Calculated properties

carbon in place of silicon close to where SiO2 meets the polar surfaces of the 4H polytype of SiC, 0.9 Å into the amorphous SiO2 from interface 2, the C face, (000-1), of 4H-SiC against SiO2, at a site bonded to 1 C + 3 O | DFT-HSE06 (remark: one site in one model; one charge is only metastable; this method missed its lab check) | (0/-1) charge transition level above the VBM of 4H-SiC 5.10 eV | (0/-1) level below E_C of 4H-SiC -1.97 eV | defect level (0/-1) above E_V of a-SiO2 7.42 eV | E_C − E_t (0/-1, a-SiO2) 0.06 eV | (0/-2) charge transition level above the VBM of 4H-SiC 4.47 eV | (0/-2) level below E_C of 4H-SiC -1.34 eV